First-principles data

| crystal | symmetry | theory | density of states within about 0.2 eV of the Fermi energy [states/eV per atom] | average electron speed at the Fermi level [10⁵ m/s] |
|---|---|---|---|---|
| hafnium monosilicide | #65 | PBEsol | 0.426 | 5.202 |